Formula	Case	Method	Remark	Result
bare W(110) slab	reaction [C6H5FN]* + MoCl5 → Cl* + [C6H5FN]MoCl4* at a full inhibitor layer of FC6H4NH2 (bound by FC6H4NH2 → C6H5NF* + ½ H2; 2.7 per nm²), A = 1.48 nm² per cell	r2SCAN+rVV10	not checked against measurements; from a constrained structure, not a true saddle	ETS relative to the separated reactants -1.01 eV
bare Cu(111) slab	reaction [C6H6N]* + Ir(MeCp)(chd) → MeCp* + [C6H6N]Ir(chd) (Ir(MeCp)(chd) = (1,3-cyclohexadiene)(methylcyclopentadienyl)iridium) at a full inhibitor layer of aniline (bound by aniline → C6H6N* + ½ H2; 5.4 per nm²), A = 1.48 nm² per cell	optB88-vdW//r2SCAN+rVV10	not checked against measurements; a surface atom is drawn up, over an unknown barrier; an inhibitor lifts off the surface, over an unknown barrier; from a constrained structure, not a true saddle	ETS relative to the separated reactants 2.47 eV; activation energy Ea referenced to the adsorbed state 3.12 eV
α-cristobalite SiO2(101) with 4.9 single silanols per nm²	reaction O-[C3H9Si]* + MoCl5 → O-MoCl4* + [C3H9Si]Cl at a full inhibitor layer of (dimethylamino)trimethylsilane (bound by SiMe3(NMe2) + H* → SiC3H9* + C2H7N; 2.5 per nm²), less one molecule per cell,, 1.63 nm² cell	HSE06-D3(BJ)//r2SCAN+rVV10	not checked against measurements; an unconfirmed saddle	ETS relative to the separated reactants 1.94 eV; activation energy Ea referenced to the adsorbed state 2.86 eV
bare Ru(0001) slab	reaction Hf(MeCp)2Me2 → C14H19Hf* + H* (by C-H scission; Hf(MeCp)2Me2 = dimethylbis(methylcyclopentadienyl)hafnium) at a full inhibitor layer of aniline (bound by aniline → C6H6N* + ½ H2; 1.9 per nm²), A = 1.57 nm² per cell	r2SCAN+rVV10	not checked against measurements	ETS relative to the separated reactants -0.65 eV; activation energy Ea referenced to the adsorbed state 0.39 eV; ETS(inhibited) − ETS(uninhibited), each at its best site 2.07 eV; E(adsorbed products) − E(separated reactants) -1.42 eV
amorphous HfO₂ surface with an OH density of 6.7 nm⁻²	reaction Hf(NMe2)4 → HfC8H24N4(H)* (in which the surface's O-H bond parts, with what it took from the surface in brackets; Hf(NMe2)4 = tetrakis(dimethylamido)hafnium) at a full inhibitor layer of dichlorodimethylsilane (bound by SiMe2Cl2 + H* → SiC2H6Cl* + HCl; 3.3 per nm²), A = 1.19 nm² per cell	HSE06-D3(BJ)//r2SCAN+rVV10	not checked against measurements; one patch of a glass that a learned potential made	ETS relative to the separated reactants 0.06 eV; activation energy Ea referenced to the adsorbed state 0.85 eV; E(adsorbed products) − E(separated reactants) -0.46 eV
amorphous Al₂O₃ surface with an OH density of 7.2 nm⁻²	reaction O-[C3H9Si]* + InCp → O-In* + [C3H9Si]C5H5 (InCp = (cyclopentadienyl)indium) at a full inhibitor layer of (dimethylamino)trimethylsilane (bound by SiMe3(NMe2) + H* → SiC3H9* + C2H7N; 2.7 per nm²), less one molecule per cell,, A = 1.11 nm² per cell	r2SCAN+rVV10	not checked against measurements; one patch of a glass that a learned potential made; the slab has a lower form	ETS relative to the separated reactants 1.63 eV; activation energy Ea referenced to the adsorbed state 2.51 eV; E(adsorbed products) − E(separated reactants) 1.10 eV; overall reaction energy, separated reactants to separated products 1.85 eV
pristine TiN(100)	reaction C3H7O* + H2 → iPrOH + H* at a full inhibitor layer of isopropanol (bound by iPrOH → C3H7O* + ½ H2; 5.0 per nm²), A = 1.78 nm² per cell	r2SCAN+rVV10	this method missed its lab check on layers' densities and losses; the reference surface relaxed to a lower form	ETS relative to the separated reactants 0.69 eV; largest barrier from any local minimum along the path 0.64 eV; E(adsorbed products) − E(separated reactants) 0.64 eV; overall reaction energy, separated reactants to separated products 1.73 eV; energy cost of desorbing the volatile by-product 1.09 eV
bare Mo(110)	reaction [C6H5N]H* + InCp → [C6H5N]In* + CpH (InCp = (cyclopentadienyl)indium) at a full inhibitor layer of aniline (bound by aniline → C6H6N* + ½ H2; 2.6 per nm²), 1.54 nm² cell	r2SCAN+rVV10	not checked against measurements; an unconfirmed saddle	ETS relative to the separated reactants 1.17 eV; activation energy Ea referenced to the adsorbed state 1.73 eV